Computed values

Crystal & Functional & Remark & Migration energy of the Ti–vacancy pair on Mo sites along [001] [eV] & Migration energy of the Ti–vacancy pair on Mo sites along [1$\bar{5}$0] [eV] & E$_m$^[001] (Ti interstitial/interstitialcy) [eV] & E$_m$^[1$\bar{5}$0] (Ti interstitial/interstitialcy) [eV] \\
\hline
Ti diffusion along the Σ13 (510)[001] symmetric tilt grain boundary in bcc Mo & PBEsol & the same calculation in r2SCAN missed its lab check & 1.72 & 3.26 & 1.39 & 4.12 \\